Simulation summary

Q: What does r²SCAN+rVV10 give for an Ag₂O (110) [Pn3̄m]/PtAs₂ (110) [Pa3̄] stack?
A: The ideal work of separation (W_sep) is 1.42 J/m^2, the shortest distance across the interface is 1.75 Å and the interface dipole is -0.219 eV.

Task: estimate the r²SCAN+rVV10 result for P63mc AlN(10-10) on P2/c ZnWO4(010).
Answer: ideal work of separation (W_sep) 2.12 J/m^2, shortest distance across the interface 1.83 Å and interface dipole 0.474 eV

Q: What does r²SCAN+rVV10 give for Fm-3m Ag(100) on R-3m NaTmS2(10-14), fit 2 (remark: this method failed a lab check: work of separation)?
A: The ideal work of separation (W_sep) is 0.785 J/m^2.

Task: estimate the r²SCAN+rVV10 result for a Na₂S₅ (110) [Pnma]/CuInS₂ (110) [I4̄2d] stack.
Answer: ideal work of separation (W_sep) 0.441 J/m^2, shortest distance across the interface 2.27 Å and interface dipole -1.38 eV

Task: estimate the r²SCAN+rVV10 result for P63/mmc PtSn(10-10) on Fm-3m Pd(100).
Answer: ideal work of separation (W_sep) 3.01 J/m^2, shortest distance across the interface 2.54 Å and V_CPD -0.648 eV

Q: What does r²SCAN+rVV10 give for Cmcm YBO3(100) on Fm-3m SrS(100)?
A: The ideal work of separation (W_sep) is 0.993 J/m^2, the shortest distance across the interface is 2.59 Å and the interface dipole is -0.0179 eV.

Q: What does r²SCAN+rVV10 give for a NiAl (110)/Ti₂N (111) stack?
A: The separation work is 2.72 J/m^2, the work of adhesion (capped at twice the metal surface energy) is 2.72 J/m^2, the contact angle θ is 68.7 ° and the interfacial separation is 2.11 Å.

Task: estimate the r²SCAN+rVV10 result for a GaAs (110) [F4̄3m]/YScO₃ (100) [Pnma] stack, lattice match 2.
Answer: ideal work of separation (W_sep) 1.29 J/m^2, shortest distance across the interface 1.93 Å and interface dipole 1.27 eV

Q: What does r²SCAN+rVV10 give for a Ga (111) [Cmce]/Ru (101̄1) [P6₃/mmc] stack?
A: The ideal work of separation (W_sep) is 4.34 J/m^2, the shortest distance across the interface is 2.57 Å and the V_CPD is -0.695 eV.

Q: What does r²SCAN+rVV10 give for a LaMg₃ (100) [Fm3̄m]/HoAs (100) [Fm3̄m] stack?
A: The ideal work of separation (W_sep) is 1.19 J/m^2, the shortest distance across the interface is 2.71 Å and the V_CPD is -0.825 eV.

Q: What does r²SCAN+rVV10 give for a Ti₃B₄ (001) [Immm]/YF₃ (010) [Pnma] stack (remark: this method failed a lab check: work of separation)?
A: The ideal work of separation (W_sep) is 0.968 J/m^2.

Q: What does r²SCAN+rVV10 give for a CoGa (110) [Pm3̄m]/NiSi (001) [Pnma] stack?
A: The ideal work of separation (W_sep) is 3.12 J/m^2, the shortest distance across the interface is 2.26 Å and the V_CPD is 0.419 eV.